| formula | symmetry | case | method | remark | result |
|---|---|---|---|---|---|
| single Ag adatom on a 1.5% biaxially compressed Ag(111) surface | - | - | transition-state theory on PBEsol with r²SCAN+rVV10's prefactor | not checked against measurements; only a scale, as the barrier is under 3 kT | single-path hopping rate in the most favourable direction at 25 °C 1.2e+11 s⁻¹; single-path hopping rate in the most favourable direction at 100 °C 2e+11 s⁻¹; single-path hopping rate in the most favourable direction at 250 °C 3.4e+11 s⁻¹; single-path hopping rate in the most favourable direction at 400 °C 4.6e+11 s⁻¹ |
| Ru | #194 | H atoms dispersed at random in the lattice interstices, N_defects/N_sites = 6.2/100 | GGA-PBEsol | - | crystallographic density Dx 12.6 g/cm^3; volumetric strain with respect to the ideal crystal with an equal number of sites (error bar of at least 0.5 percentage points) 1.0 % |
| one added water molecule (whole or as two hydroxyls) in amorphous In-Zn oxide (In:Zn = 1:1) | - | at a site beside a void where it rests at charge 0 as two hydroxyls, with O bonded to In at 2.12 Å, Zn at 2.16 Å, Zn at 2.29 Å, and O bonded to Zn at 2.04 Å, In at 2.29 Å, In at 2.33 Å, Fermi level at the conduction band minimum, against water vapour | DD-PBE0 | a learned potential made the glass; not checked against measurements, and a related check on crystals missed; without dispersion; one site in one model; includes a lasting rearrangement of the glass | formation energy of the defect in the 0 charge state -0.61 eV |
| hexafluorobutadiene adsorbed on bare RuAl(110) | - | molecularly adsorbed at 1.00 per nm² | r²SCAN+rVV10 | at best metastable, as a reacted form is lower in r2SCAN+rVV10 | total Bader charge summed over the adsorbate atoms, net of nuclear charge -0.95 e; ΔΦ_ads 0.64 eV |
| P21/c HfO2 with 3.12% of the cations replaced by Ba, charge-balanced by O vacancies at 1.56% site concentration | - | epitaxially strained to the (001) plane of the polar phase at -2% biaxial strain, in its own lowest-energy orientation, single Hf31BaO63 SQS | r²SCAN | not checked against measurements | film energy relative to the polar orthorhombic phase (Pca2_1) film -35.7 meV per formula unit |
| c-Si | - | substitutional Zn atom next to a substitutional Zn atom, charge 0, spin 1, about D3d symmetry, nucleus: Si with 4 Si at 2.36 Å, 2.36 Å from the atom with the most spin, mean of 6 alike | HSE | the ground state is unsure; probably depends on the cell's size | N↑ − N↓ in the atom's Voronoi cell 0.010 electrons; integrated p spin density inside the atomic PAW sphere 0.003 electrons; d-orbital spin population in the atom's PAW sphere 0.001 electrons |
| monoclinic HfO2 | P21/c | La on Hf's site, charge +1, spin 1, about C1 symmetry, nucleus: Hf with 7 O at 2.00 to 2.31 Å, 2.11 Å from the atom with the most spin | DD-PBE0 on HSE06 geometries | a lower, rearranged state exists; the isotropic part lacks core polarization | A_iso(¹⁷⁷Hf) -11.4 MHz; dipolar ¹⁷⁷Hf hyperfine coupling constant T (A∥ = a_iso + 2T) -0.57 MHz |
| the aqueous cleavage of the Si-N bond of SiH(NH2)2-NHSiH3 (a cluster model of hydrogen-rich nitride or polysilazane) by water (helped by H3PO4) | - | 3 further explicit waters, etchant at 1 mol/L, associative path | r²SCAN-D4/SMD//B3LYP-D4 | this method missed its lab check; no saddle was found, so a constrained structure stands in for it | Gibbs energy of the eighth transition state relative to the separated reactants (Si-N breaks, 25 °C) -30.5 kJ/mol |
| bare buckled-dimer Ge(100)-p(2×2) surface | - | band of the Ge-Cl stretch of Cl bonded to Ge (one mode per cell) at the reacting site after the step HfCl4 → HfCl3* + Cl*, 1.3 nm² surface cell | r²SCAN+rVV10 | the product may have lower forms | mean bond distance of the stretching bonds 2.201 Å; k∥ (Cartesian, interatomic, along the bond) 10.8 eV/Å² |
| amorphous oxide of Ga and Zn in the atomic ratio 2:1 | - | 96 O atoms, sample 2, generated by quenching, no defect introduced | r²SCAN | not checked against measurements; a learned potential made the glass | O 1s XPS binding energy shift from the all-O average (initial-state approximation, mean of the 34 sites bonded to 2 Ga and 1 Zn) -0.05 eV; O 1s XPS binding energy shift from the all-O average (initial-state approximation, mean of the 10 sites bonded to 2 Ga and 2 Zn) 0.28 eV; mean O 1s core-level binding-energy shift in the initial-state approximation for the 28 sites bonded to 3 Ga, with respect to the mean of all O sites 0.26 eV; O 1s XPS binding energy shift from the all-O average (initial-state approximation, mean of the 13 sites bonded to 1 Ga and 2 Zn) -0.41 eV; O 1s XPS binding energy shift from the all-O average (initial-state approximation, mean of the 5 sites bonded to 1 Ga and 3 Zn) -0.33 eV |
| Pca21 Y:ZrO2 (6.25% Y on the cation sublattice, 1.56% compensating V_O on the O sublattice, dopants filling adjacent (001) cation planes in sequence) | - | no applied stress, Zr30Y2O63 supercell, polarization reversed uniformly by way of the tetragonal phase | GGA-PBEsol | the same calculation in r2SCAN+rVV10 missed its lab check; real films switch at far lower fields | forward-switching intrinsic Ec, from the steepest gradient of the energy–polarization path 5.0 MV/cm; homogeneous-switching coercive field from the path's steepest slope, backward 5.1 MV/cm |
| Al3Li | #221 | Li antisite on the Al site | PBEsol + dilute-defect thermodynamics with r²SCAN vibrations | not checked against measurements | base-10 logarithm of the equilibrium number of defects per lattice site at 400 °C in the stoichiometric compound -2.1; base-10 logarithm of the equilibrium number of defects per lattice site at 400 °C in off-stoichiometric material with 0.2 at.% excess aluminum -2.1; base-10 logarithm of the equilibrium number of defects per lattice site at 400 °C in off-stoichiometric material with 0.2 at.% excess lithium -2.0 |
| single carbon atom substituted into the rhodium lattice 4.3 Å beneath the (111) face | - | optimized geometry has C off its nominal site | BEEF-vdW on rescaled rev-vdW-DF2 geometries | the same calculation in rev-vdW-DF2 missed its lab check on pure metals | energy cost of replacing one rhodium atom by carbon, relative to gaseous CH4 less 2 H2 and to solid rhodium 3.62 eV |
| reactant complex of the gas-phase ligand exchange MoH2Cp2 + Al(CH3)3 → MoH2(CH3)Cp + Al(CH3)2Cp | - | singlet spin state | ωB97X-D3(BJ) | - | distance between the Al and C atoms that become bonded in the reaction 3.38 Å; Mayer bond order of the new Al–C bond made by the reaction 0.00 |
| β-ZrF4(-111) | - | top Zr atom (originally bonded to 6 F) carrying 2 CO, 1.80 nm² cell | r²SCAN+rVV10 | a state may be metastable | net Bader charge on the Zr atom 2.86 e; summed ligand Bader charge 0.11 e; outward displacement of the Zr atom 0.16 Å; bond length from the Zr atom to its nearest bonded surface atom 2.03 Å; remaining surface coordination of the Zr atom, ligands excluded 5 |
| Sc3SnC | #221 | relaxed using the r2SCAN functional | GGA-PBEsol | - | average Fermi velocity 3.47 ×10⁵ m/s |
| Ba_i in amorphous InGaZnO4 | - | total charge +2, sample mean over the set of cells | r²SCAN | a learned potential made the glass | Bader charge on the barium (Ba) atom before migration 1.60 e; net spin moment at the initial site of the migration path 0 μB; dNN(Ba) in the initial state of migration 2.54 Å; strain energy of the glass in the initial state of migration 2.62 eV |
| bare, unpassivated (0001) surface of the α polymorph of Al2O3 | - | Cl atom (in Cl3Sn; bonded to Sn, and to Al of the surface; one of 3 alike) of reacted SnCl4 (split into Cl3Sn (on Al and O) and Cl (on Al)), adsorption density 0.73 nm⁻² | PBEsol ΔSCF on r²SCAN+rVV10 geometries | not checked against measurements; other products may be lower; less sure, as electrons probably drifted into a level that the hole pulls down | ΔEB(Cl 2p3/2) relative to Sn-bonded Cl in SnCl4 gas -0.61 eV |
| the aqueous cleavage of the Nb-O bond of NbO(OH)2-ONbO(OH)2 (a cluster model of Nb2O5) by HF2⁻ | - | 3 further explicit waters, etchant at 1 mol/L, a path on which the metal first binds the new group | LC-ωPBE-D3(BJ)/SMD//B3LYP-D4 | this method missed its lab check; in ωB97M-V/SMD it lies below a neighboring minimum, so is no barrier from that side; includes the metal's uptake of water; the metal may hold too few waters; forms with a further bridge, which can be much lower, were left out | first transition-state free energy with respect to infinitely separated reactants (niobium–fluorine bond formation and hydrogen transfer, 25 °C) -3.8 kJ/mol |
| complexation of [HfCl3(OH)(H2O)2] by Cl⁻ in water that consumes H⁺ and yields [HfCl4(H2O)2] plus H2O | - | - | ωB97M-V/C-PCM//B3LYP-D4 with no outer waters and a literature proton hydration energy | not checked against measurements, and ωB97M-V/SMD's mean absolute error on binding constants is 8.1 log units | log10(Keq) at T = 25 °C -2.6 |
| TaC | #225 | mode I cleavage on (100), interlayer spacing 2.23 Å at the cut, mixed Ta/C termination on both faces | r²SCAN | not checked against measurements | Griffith work of fracture after relaxation in a 1×1 in-plane cell (both fracture surfaces together) 3.32 J/m2; rigid W_sep (both faces together, unrelaxed) 4.24 J/m2; maximum traction under rigid separation 37.0 GPa; critical opening δc at peak cohesive stress 0.39 Å; rigid separation energy per cut bond 1.32 eV |
| surface-fluorinated monoclinic ZrO2(-111) (F coverage: 18.0 atoms/nm²) | - | reaction Zr* + TMEDA(g) → Zr(TMEDA)* (TMEDA = tetramethylethylenediamine) at a top Zr atom (originally bonded to already come out onto the surface, 6.4 Å from its site, and has 6 F), with surface reconstruction, 1.33 nm² surface cell | HSE06-D3(BJ)//r²SCAN+rVV10 | not checked against measurements; the surface has many rebuilt forms, and lower ones may exist; the surface is metastable, as it has a lower form | reaction energy of ligand uptake -2.49 eV |
| SiGe (F-43m) with P on 1.56% of the Si sites (3.7×10²⁰ cm⁻³) | - | ordered alloy, periodic array of neutral dopants, at the undoped r2SCAN lattice, no spin-orbit coupling | HSE06 on r²SCAN geometries | this method missed its lab check | rigid-band conductivity effective mass of the pure host at the same free-electron density 0.326 m_e; unscreened plasma energy of the undoped host in the rigid-band approximation at the same electron concentration 1.25 eV |
| additional Sb atom in F-doped silica glass (SiOF) with 7% F | - | net charge -1, mean of per-cell minimum-energy sites | r²SCAN | this method missed its lab check; the glass is a bond-switching model | nearest-neighbor distance of Sb 2.25 Å |